formula, space group, system, method, remark, result
Sr₂Ca, "I4/mmm, tetragonal", -, r2SCAN+D4, -, density of states within about 0.2 eV of the Fermi energy 1.259 states/eV per atom
Y2Pd6B, Fm-3m, "Co substituting for Pd, 1 in 24", HSE06, doubtful: it includes the strain energy of another functional's geometry, substitution energy 1.8 eV